Computed values

r2SCAN-D4//ωB97X-D3(BJ) run on gas-phase ion-pair formation e⁻ + TeEtF → TeF⁻ + C2H5⁺ + e⁻ (remark: not checked against measurements) finished: thermochemical threshold energy at 0 K = 8.27 eV
HSE06 hybrid DFT run on oxygen interstitial close to the amorphous HfO2/amorphous InGaZn4O7 interface, 7.1 Å into the amorphous InGaZn4O7 from interface 1, bonded to 1 In + 1 O + 1 Zn at charge 0, bonded to 1 Ga + 1 In + 1 Zn at charge -2 (remark: one site in one model; shallow levels aren't counted; the defect moves or rebonds away from this site) finished: stable charge with the Fermi level at the VBM of amorphous InGaZn4O7 = 0.00 e, stable charge with the Fermi level at the CBM of amorphous InGaZn4O7 = -2 e
DD-r2SCAN run on CuAu-I ordered GaInAs2, manganese dopant on a gallium site, an ordered alloy, in its lowest form at each charge (remark: not checked against measurements) finished: relaxation volume (charge -1, Fermi level at the valence band top) = 4.3 Å³, relaxation volume (charge -1, Fermi level at the conduction band bottom) = -11.7 Å³, slope of the formation energy with tensile biaxial strain in the (001) plane (charge -1, Fermi level at the valence band top) = -1 meV/%, slope of the formation energy with tensile strain under uniaxial stress along [100] of the tetragonal cell (charge -1, Fermi level at the valence band top) = 0 meV/%
optB86b-vdW run on a 5-layer stack of WSe2 in AbA BaB AcA BaB AbA stacking, sites lettered from the bottom, anions in capitals (remark: not checked against measurements) finished: lattice constant (fixed at the lone layer's) = 3.297 Å, interlayer binding energy (per interface) = 25.13 meV/Å², electrostatic potential step (vacuum above minus below) = 0.0 mV, out-of-plane 2D polarization (positive upward) = 0.000 pC/m
r2SCAN meta-GGA run on CoSi [P213, No. 198], zinc dopant on a cobalt site finished: relaxation volume (216-site supercell) = 5.4 Å³, distance from the defect atom to the nearest Si atom = 2.42 Å, displacement of the Zn defect atom from the center of its site = 0.06 Å, Bader charge of the Zn defect atom = 0.24 e
LC-ωPBE-D3(BJ)/SMD//B3LYP-D4 with no outer waters run on the aqueous equilibrium [MoO3F(OH)]²⁻ + HF ⇌ [MoO3F2(H2O)]²⁻ (remark: not checked against measurements, and ωB97M-V/SMD's mean absolute error on binding constants is 8.1 log units) finished: log10 of the equilibrium constant at 25 °C = 4.7
r2SCAN+rVV10 run on a-SiO2 (4.1 OH/nm²), etch step (*O)SiF3 + SF4(g) → *OSF3 + SiF4(g) (SF4 breaking the last Si-O back bond; once the site has reacted with 2 HF), at the Si that starts bonded to F at 1.56, F at 1.57, F at 1.57 and O at 1.60 Å, whose 1.60 Å bond breaks, 1.45 nm² cell (remark: this method missed its lab check on barriers; one patch of a glass that a learned potential made; one site of one small amorphous model; the surface is metastable, as it has a lower form) finished: activation barrier (from the adsorbed state) = 0.52 eV, transition-state energy (relative to the separated reactants) = 0.02 eV, reverse barrier (from an intermediate) = 0.22 eV
r2SCAN+rVV10 run on freestanding (110)-oriented monoclinic HfO2 (P21/c) thin film with a thickness of 7 cation layers, bare (remark: this method missed its lab check) finished: change from the bulk in the spacing between cation layers 1 and 2 (counted from the face with the higher vacuum level) = -12.8 %, change from the bulk in the spacing between cation layers 2 and 3 (counted from the face with the higher vacuum level) = 9.3 %, change from the bulk in the spacing between cation layers 3 and 4 (counted from the face with the higher vacuum level) = -1.6 %, change from the bulk in the spacing between cation layers 4 and 5 (counted from the face with the higher vacuum level) = -1.8 %, change from the bulk in the spacing between cation layers 5 and 6 (counted from the face with the higher vacuum level) = 6.2 %, change from the bulk in the spacing between cation layers 6 and 7 (counted from the face with the higher vacuum level) = -15.6 %
r2SCAN+rVV10 run on charge-compensated Gd-doped tetragonal ZrO2 (P42/nmc) with Gd on 6.25% of cation sites and vacancies on 1.56% of O sites, clamped to the polar phase's (111) plane at +1% biaxial strain, in its own lowest orientation, one quasi-random Zr30Gd2O63 cell (remark: this method missed its lab check) finished: energy relative to the polar Pca21 film = -2.6 meV per formula unit
r2SCAN+rVV10 run on initially bare MgO(100), after replacing 2.8 O per nm² by 2 Cl each, 1.41 nm² cell (remark: a rebuilt layer, which a real surface needn't reach) finished: highest occupied level of the slab's upper half (relative to vacuum) = -7.36 eV, lowest unoccupied level of the slab's upper half (relative to vacuum) = -2.39 eV
detailed balance with unit sticking on rev-vdW-DF2 run on CH3 adsorbed on the Mo/N-terminated (001) surface of β-Mo2N (remark: this method missed its lab check on binding energies) finished: log10 of the desorption rate constant in s⁻¹ (200 °C) = -6.9, log10 of the desorption rate constant in s⁻¹ (300 °C) = -2.8, log10 of the desorption rate constant in s⁻¹ (400 °C) = 0.0
r2SCAN+rVV10//rev-vdW-DF2 run on the reaction Ru(CH2CHCH2)(CH2CHCH)* → Ru(CH2CHCH2)* + CH2CHCH* on Ru(0001) (remark: the same calculation in rev-vdW-DF2 missed its lab check) finished: activation barrier from the adsorbed reactant = 0.58 eV